Computed values

r2SCAN+U gives NaNiP3O9 (space group R3) a nickel 3d occupation number per atom of 8.2, a normalized first moment of the occupied Ni 3d projected density of states about the VBM of -1.62 eV, a phosphorus 3p occupation number per atom of 1.1, a normalized first moment of the occupied P 3p projected density of states about the VBM of -5.78 eV, an oxygen 2p occupation number per atom of 5.0 and a normalized first moment of the occupied O 2p projected density of states about the VBM of -3.13 eV. r2SCAN gives Sr5Au2Ga (space group I4/mcm) an on-site magnetic moment m_Ga of -0.06 μB. r2SCAN + SOC predicts that thenardite-type cadmium orthosilicate has a spin splitting ΔE_VB of 0.00 meV, a VB spin-splitting coefficient α of 0.00 eV Å, a spin-orbit-induced spin splitting in the conduction band of 0.00 meV and a conduction band spin splitting parameter α_c of 0.00 eV Å. r2SCAN gives La3PdGa3Ge2 (space group P-62m) a DOS(E_F) of 0.40 per eV per atom. r2SCAN gives Li2PdTeO6 (space group Pnn2) an electron effective mass m* of 3.60 m_e. r2SCAN gives Sr3PtAg3 (space group C2/m) a nearest-neighbour spacing d(Ag–Ag) of 2.68 Å, a nearest-neighbour Pt–Ag distance of 2.71 Å, a nearest-neighbour Sr–Pt distance of 3.13 Å and a nearest-neighbour Sr–Ag distance of 3.19 Å. r2SCAN+rVV10 gives EuMnBi2 (space group I4/mmm) a mean Bader basin volume V_Bader of Eu of 21.9 Å³, a mean Bader basin volume V_Bader of Mn of 17.2 Å³ and a mean Bader basin volume V_Bader of Bi of 37.0 Å³. r2SCAN gives CaNiAl4 (space group Pmma) an ε_2 at 0.5 eV excluding the intraband (Drude) term of 17, an ε_2 at 0.75 eV excluding the intraband (Drude) term of 14, an ε_2 at 1 eV excluding the intraband (Drude) term of 18, an ε_2 at 1.25 eV excluding the intraband (Drude) term of 31, an ε_2 at 1.5 eV excluding the intraband (Drude) term of 36 and an ε_2 at 2 eV excluding the intraband (Drude) term of 39. r2SCAN predicts that NiZn8Ga2 (space group C2/m) has a Ni 3d projected DOS at the Fermi level (states/eV per Ni atom) of 0.31, a Zn 3d projected DOS at the Fermi level (states/eV per Zn atom) of 0.008, a Ga 4s projected DOS at the Fermi level (states/eV per Ga atom) of 0.071 and a Ga 4p projected DOS at the Fermi level (states/eV per Ga atom) of 0.33. r2SCAN gives Sr2Ir3PdSi4 (space group P-4m2) a free-carrier plasma frequency of 3.85 eV, a root mean square (RMS) electron velocity on the Fermi surface of 4.06 ×10⁵ m/s, a resistivity–mean free path product (ρλ) of 14.7 ×10⁻¹⁶ Ω m², a smallest principal plasma frequency of 1.84 eV, a maximum plasma frequency of 4.53 eV and a resistivity scaling figure of merit ρλ for the best axis of 10.9 ×10⁻¹⁶ Ω m². r2SCAN gives PtTi3Se6 (space group R-3) a mean Bader basin volume V_Bader of Pt of 18.8 Å³, a mean Bader basin volume V_Bader of Ti of 9.8 Å³ and a mean Bader basin volume V_Bader of Se of 25.9 Å³. r2SCAN+rVV10 predicts that Pd2ZrTe3 (space group P21/m) has a wavelength of the dip in reflectivity of 730 nm and a reflectivity at the dip wavelength of 26 %.